| Formula | Symmetry | Case | Method | Remark | Result |
|---|---|---|---|---|---|
| Pt-Au-Sn compound Pt$_{2}$AuSn$_{4}$ | - | (0001) film, thickness: approx. 9 Å, indexing: ordered cell, substitution: Al for outermost Sn | MVS | doubtful | density of states within about 0.2 eV of the Fermi level 0.481 states/eV per atom |
| Pd2Ag5 | C2/m | neutral Pd-on-Ag antisite (site 1 of 3), 28-atom cell, Ag-rich | r2SCAN+SOC | doubtful: it includes the strain energy of another functional's geometry | defect formation energy 0.16 eV |
| copper cadmium tin telluride (Cu$_{2}$CdSnTe$_{4}$) | I-42m, #121 | Na$_{Cd}$ center, 1 of 4 replaced | HSE06 | - | computed widest gap near the Fermi level 0.813 eV; computed gap between filled and empty levels 0.000 eV |
| platinum boride (Pt$_{3}$B$_{2}$) | R-3c, #167 | - | r²SCAN | - | volume 12.3 Å³/atom |
| Li5CuO4 | - | (100) film, about 10 Å thick (on the ordered crystal's own axes), with K for the outermost Li | HSE06 | - | ionization energy 1.67 eV |
| Mo5Al | C2/m | - | EAM (force field) | - | shear modulus (Hill average) 92.95 GPa; Young's modulus (Hill average) 240.7 GPa; Poisson's ratio (Hill average) 0.295; longitudinal speed of sound in a polycrystal 6.016 km/s; transverse speed of sound in a polycrystal 3.244 km/s; elastic Debye temperature 428.9 K |
| TaSiC$_{2}$ | R3m, #160 | - | LAK | doubtful: the average over energy may be far from the value at the Fermi level itself, and can even change the other way | density of states within about 0.4 eV of the Fermi level 0.303 states/eV per atom |
| Mg-Rh-Ga compound Mg$_{3}$RhGa$_{2}$ | Immm, #71 | - | PET-MAD-S 1.6 (machine-learned potential) | doubtful: it relaxed to a cell whose proportions differ from the given one's by over 8% | shear modulus (Hill average) 33.93 GPa; Young's modulus (Hill average) 87.05 GPa; Poisson's ratio (Hill average) 0.283; longitudinal speed of sound in a polycrystal 4.785 km/s; transverse speed of sound in a polycrystal 2.633 km/s; elastic Debye temperature 334.4 K |
| Zr-Mo-Rh compound Zr$_{2}$MoRh | P4/mmm, #123 | - | r²SCAN | - | lattice constant a 3.307 Å; lattice constant c 6.608 Å |
| In$_{2}$NAs (110) | Pmc2$_{1}$, #26 | 6.7 Å thin film | r²SCAN | - | ionization energy 5.29 eV |
| Ta-V-Mo-Os compound Ta$_{3}$V$_{5}$Mo$_{4}$Os$_{4}$ | P-43m, #215 | - | r²SCAN | - | density 13.58 g/cm³; mean distance to the nearest neighbour 2.661 Å; lattice constant a 6.192 Å; mean distance from Ta to its 8 nearest neighbours 2.693 Å; mean distance from V to its 8 nearest neighbours 2.675 Å |
| orthorhombic TlO4Cl | Pnma | (001) surface, 11.2 Å film | HSE06 | - | surface energy 0.07 J/m2 |